Simulation summary

## wurtzite AlN co-doped with Mg (16.7% of cation sites) and Zr (16.7% of cation sites), (0001) thin film, +3% epitaxial strain, one Al32Mg8Zr8N48 SQS supercell, lowest unconstrained path found for ferroelectric switching of 48 f.u.
HSE06 on r2SCAN+rVV10 geometries results
computed band gap (at the transition state): 2.84 eV

## 4H hexagonal RbNbO3, stress-free, space group C2221
HSE06 on r2SCAN+rVV10 geometries results
remark: not checked against measurements; the 4H hexagonal cell's phonons weren't tested
computed band gap: 4.05 eV

## Pbca-phase ZrO2:Mg (Mg on 3.12% of cation sites) with compensating vacancies on 1.56% and further uncompensated vacancies on 3.12% of O sites, cell and ions relaxed to zero stress, single Zr31MgO61 SQS cell
LDA results
remark: not checked against measurements
computed band gap (counting any defect levels): 1.29 eV

## Er:ZrO2 in the antipolar Pbca phase, 6.25 cation% Er, with compensating V_O on 1.56% of O sites, in-plane lattice fixed to the polar phase's (111) plane at 0% biaxial strain, most stable orientation of this phase, one Zr30Er2O63 special quasirandom structure
r2SCAN results
remark: not checked against measurements; 4f levels left out
computed band gap (counting any defect levels): 3.91 eV

## polar orthorhombic (Pca21) HfO2 with Ti on 12.5% of the cation sites, (111) film at +2% biaxial strain, one quasi-random Hf28Ti4O64 cell, lowest unconstrained path found for polarization reversal in 32 formula units
HSE06 on r2SCAN+rVV10 geometries results
remark: the saddle is unconfirmed
computed band gap (at the transition state): 5.07 eV

## perovskite BaTiO3/BaSnO3 (001) superlattice, period of 3 and 1 cation planes, no applied stress, space group 38, Amm2
DD-PBE0 on r2SCAN+rVV10 geometries results
remark: not checked against measurements
computed band gap: 3.94 eV

## t-phase ZrO2 (space group P42/nmc) with 6.25 cation% Ge and 6.25 cation% Sn, cell and ions relaxed to zero stress, single Zr28Ge2Sn2O64 SQS cell
HSE06 on r2SCAN+rVV10 geometries results
remark: not checked against measurements
computed band gap (counting any defect levels): 5.19 eV

## t-phase Hf0.5Zr0.5O2 (space group P42/nmc) with 12.5 cation% Y and 6.25 cation% W, cell and ions relaxed to zero stress, single Hf13Zr13Y4W2O64 SQS cell
HSE06 on r2SCAN+rVV10 geometries results
remark: not checked against measurements; the tetragonal cell is distorted, and is tetragonal only on average
computed band gap (counting any defect levels): 4.44 eV

## wurtzite AlN co-doped with Ga (12.5% of cation sites) and Gd (12.5% of cation sites), stress-free, single Al36Ga6Gd6N48 special quasirandom structure, lowest-barrier path found without constraints for polarization reversal in 48 formula units
HSE06 on r2SCAN+rVV10 geometries results
remark: 4f levels left out
computed band gap (at the transition state): 3.93 eV

## wurtzite GaN co-doped with Zn (8.33% of cation sites) and Si (8.33% of cation sites), (0001) thin film, 0% epitaxial strain, one Ga40Zn4Si4N48 SQS supercell, lowest unconstrained path found for ferroelectric switching of 48 f.u.
HSE06 on r2SCAN+rVV10 geometries results
computed band gap (at the transition state): 2.92 eV

## ZrO2 (polar orthorhombic Pca2₁) doped with Ho on 6.25% of the cation sublattice and charge-balanced by vacancies on 1.56% of O sites, cell relaxed to zero stress, single Zr30Ho2O63 SQS, all units switched together via the tetragonal structure
HSE06 on r2SCAN+rVV10 geometries results
remark: 4f levels left out
computed band gap (at the transition state): 5.16 eV

## BeO (wurtzite), Mg content 8.33% of cation sites, stress-free, one Be44Mg4O48 SQS, homogeneous ferroelectric reversal along the path through the layered-hexagonal nonpolar reference
HSE06 on r2SCAN+rVV10 geometries results
computed band gap (at the transition state): 7.44 eV

## Zn+Mo co-substituted rocksalt AlN (cation-site fractions: 25% Zn, 8.33% Mo), cell and ions relaxed to zero stress, single Al32Zn12Mo4N48 SQS cell
PBEsol results
remark: the same calculation in HSE06 missed its lab check
computed band gap (counting any defect levels): 0.63 eV

## rock salt ZnO with Sc on 8.33% of the cation sites and compensating vacancies on 4.17% of the cation sites, stress-free, one quasi-random Zn42Sc4O48 cell
r2SCAN+rVV10 results
remark: the same calculation in HSE06 missed its lab check
computed band gap (counting any defect levels): 1.92 eV

## wurtzite AlN co-doped with Ca (25% of cation sites) and Sn (25% of cation sites), stress-free, one Al24Ca12Sn12N48 SQS, homogeneous ferroelectric reversal along the path through the layered-hexagonal nonpolar reference
HSE06 on r2SCAN+rVV10 geometries results
computed band gap (at the transition state): 1.48 eV

## Co-doped rocksalt ZnO with 8.33% of the cation sites substituted, cell and ions relaxed to zero stress, single Zn44Co4O48 SQS cell
HSE06 on r2SCAN+rVV10 geometries results
remark: this method missed its lab check
computed band gap (counting any defect levels): 2.49 eV